compound & space group & system & functional & remark & result \\
\hline
the reaction Al(CH3CH(CH2)CH3)3Cl* + RuCl(CO)3* → Al(CH3CH(CH2)CH3)2Cl* + Ru(CH3CH(CH2)CH3)Cl(CO)3* on Al/Ru-terminated RuAl(110) & - & - & harmonic transition-state theory on RPBE//rev-vdW-DF2 & a much lower path may exist & log10 of the forward rate constant in site⁻¹ s⁻¹ at 200 °C and unit coverages -4.0; log10 of the forward rate constant in site⁻¹ s⁻¹ at 300 °C and unit coverages -0.8; log10 of the forward rate constant in site⁻¹ s⁻¹ at 400 °C and unit coverages 1.4 \\
amorphous In-Zn oxide (In:Zn = 1:2) & - & Zn atom (bonded to 4 O; 3.54 Å from the defect) at interstitial H (charge +1; as a hydroxyl; nearest metals Zn at 2.4 Å, Zn at 2.4 Å, Zn at 2.5 Å, Zn at 2.6 Å and In at 2.8 Å) & DFT (r2SCAN) & such values missed their lab check; a learned potential made the glass & C_Q (e²qQ/h) of ⁶⁷Zn 25.1 MHz; electric-field-gradient (EFG) asymmetry η 0.46 \\
wurtzite GaN & P63mc & Na on Ga's site, charge 0, Cs but nearly C3v symmetry, atom: the defect's Na, with 4 N as neighbours & DFT (r2SCAN) & a nearby empty level may soften the modes too much & Einstein frequency along the stiffest axis (all other atoms fixed) 304 cm⁻¹; second-highest vibrational wavenumber from the single-atom partial Hessian (all other atoms frozen) 284 cm⁻¹; lowest principal Einstein frequency of the atom with the rest of the lattice held fixed 280 cm⁻¹ \\
amorphous In-Ga oxide (In:Ga = 3:1) & - & O atom (bonded to 3 In and 1 Ga; 3.96 Å from the defect) at interstitial H (charge -1; as H on metal; nearest metals Ga at 1.6 Å, In at 2.3 Å, In at 3.0 Å, Ga at 3.4 Å and In at 3.5 Å) & DFT (r2SCAN) & such values missed their lab check; a learned potential made the glass; usually not the lowest form at this charge; includes a lasting rearrangement of the glass & ¹⁷O NMR quadrupolar coupling parameter C_Q -2.53 MHz; electric-field-gradient (EFG) asymmetry η 0.49 \\
amorphous In-Ga-Zn-O (In:Ga:Zn = 1:1:4) & - & O atom (bonded to 1 In, 1 Ga and 2 Zn; 1.63 Å from the defect) at an O vacancy (charge +2; the missing O was bonded to 1 Ga and 3 Zn; nearest metals Ga at 1.8 Å, Zn at 2.0 Å, Zn at 2.3 Å, Zn at 2.5 Å and Ga at 2.9 Å) & HSE06 on r2SCAN geometries & such values missed their lab check; a learned potential made the glass & ¹⁷O NMR quadrupolar coupling parameter C_Q 1.88 MHz \\
α-cristobalite SiO2(101) with 4.9 single silanols per nm² & - & etch step H(g) → H (on the site's own Si), with the surface's Si-C parted (the first reaction of H• near the Si-O back bond of (*CH2)2(*O)SiF; CH2 in place of two of the site's O neighbours), 1.63 nm² cell & HSE06-D3(BJ)//r2SCAN+rVV10 with a CCSD(T) cluster correction & this method missed its lab check on barriers; another bond may react more easily; semilocal DFT tends to lower or remove radicals' barriers & E_a (from the adsorbed state) 0.98 eV; relative TS energy (separated reactants = 0) 0.91 eV; reverse activation energy 0.76 eV \\
one H atom on free-standing monolayer h-BN with a four-atom hole (one N and its three neighbours) whose 6 rim atoms each carry one H & - & - & r2SCAN+rVV10 & r2SCAN+rVV10 missed the one such barrier measured; changing places with one of the sheet's atoms may be far easier & activation barrier for migration from the landing site through the 2D layer 0.12 eV; energy of the penetration transition state with respect to the isolated atom 0.01 eV; energy of the penetration transition state referenced to ½ H₂ 2.34 eV; transition-state energy for passing through, relative to an adatom on the pristine sheet 0.08 eV \\
vacuum-separated HfO₂ (1̄11) slab containing 6 cation layers and constructed from the monoclinic structure (space group P21/c) & - & bare 2×1 supercell of 87 Å² with 2 Y substituting for Hf and 1 O vacancy, dopants in cation layer 2 from the surface & r2SCAN+rVV10 & not checked against measurements; includes a move of the O vacancy to the surface & ⟨ECoN⟩ of Y 6.65; mean Y bond distance 2.264 Å; average q_Bader(Y) 2.24 e; nearest-neighbor Y–Y distance 3.84 Å; min. V_O–Y spacing 4.82 Å; mean bond-vector change far from the dopant atoms 0.02 Å \\
amorphous In-Ga-Zn-O (In:Ga:Zn = 2:3:1) & - & O atom (bonded to 2 In and 1 Zn; to 1 In, 2 Ga and 1 Zn without the defect; 2.55 Å from the defect) at an O vacancy (charge +2; the missing O was bonded to 2 Ga and 1 Zn; nearest metals Zn at 2.2 Å, In at 2.5 Å, Ga at 2.7 Å, Ga at 3.0 Å and Zn at 3.2 Å) & HSE06 on r2SCAN geometries & such values missed their lab check; a learned potential made the glass & ¹⁷O NMR quadrupolar coupling parameter C_Q 5.06 MHz \\
single Sb atom adsorbed on Hf(0001) & - & - & transition-state theory on RPBE with PBEsol's prefactor & the same calculation in r2SCAN+rVV10 missed its lab check on barriers; the slab's magnetism may be an artefact; only a scale, as the barrier is under 3 kT & Γ_hop per path in the easiest direction at 250 °C 8.9e+10 s⁻¹; Γ_hop per path in the easiest direction at 400 °C 1.6e+11 s⁻¹ \\
gas-phase dissociation RhCp(CO)(NCMe)⁺ → RhCp(NCMe)⁺ (rearranged) + CO & - & NCMe: acetonitrile & ωB97M-V//ωB97X-D3(BJ) & not checked against measurements; far from the other functionals & dissociation energy D_0 1.51 eV \\
zinc-blende indium monophosphide & - & substitutional Ni impurity at the In site, M_tot = 3 μ_B at q = 0, M_tot = 2 μ_B at q = -1 & DD-r2SCAN & from an extrapolated curve; such barriers missed their lab check, and real ones can be far lower & classical electron capture barrier at charge 0 from the configuration coordinate diagram 1.16 eV; classical barrier for hole capture at charge state -1 (configuration-coordinate diagram) 0.06 eV \\
arsenic vacancy near the interface between HfO₂ and Ga-terminated GaAs(001) & - & 4.7 Å into the GaAs from interface 1, the upper cation-terminated (001) face of GaAs against HfO2, at a site bonded to 4 Ga, Fermi level at the VBM of GaAs, against grey As & HISS & one site in one model; not checked against measurements & defect formation energy in charge state +3 3.16 eV; defect formation energy in charge state +2 3.31 eV; defect formation energy in charge state +1 3.25 eV; defect formation energy in charge state 0 4.21 eV \\
unsupported 8-cation-layer (011) slab cleaved from ferroelectric o-ZrO₂ (Pca21) & - & c as the polar axis, 1 surface oxygen exchanged one-for-one for NH on each side per 38 Å² cell & one-shot HSE06 on r2SCAN+rVV10 orbitals and geometries & not checked against measurements; it may have no barrier to the lower form; sensitive to the arrangement of H; only metastable; the k-mesh can miss a band edge & ionization energy I at the face with positive polarization charge 5.80 eV; ionization potential (IP) of the negative polar face 6.87 eV; EA (positive polar face) 1.57 eV; electron affinity (negative polarization face) 2.64 eV; computed VBM–CBM gap (counting any surface states) 4.23 eV \\
clean (110) face of AlSb & - & reaction SiH4(g) → SiH3* + H* (dissociative adsorption; SiH3 goes to the Sb atom and H to the Al atom) at two bonded surface atoms (bare Al and bare Sb), surface cell area 1.61 nm² & ωB97M-V//r2SCAN+rVV10 & not checked against measurements & energy of adsorption before reaction, with negative values for bound states -0.44 eV; energy change on going from the separated reactants to the product -0.68 eV \\
initially bare amorphous InGaZnO4, then modified (added HBr: 3.4 per nm²) & - & recoil ejection of Br from the surface, kick along the outward normal to the Br atom, which has 1 Br-In bond to the surface and is outermost, 1.16 nm² cell at 0 K, one trajectory after a recoil of 4.614 eV & r2SCAN molecular dynamics & the fragment may still share charge with the slab where its flight was stopped; a learned potential made the glass & magnetisation integrated within the Br's atomic spheres at t = 155.8 fs 0.29 μB \\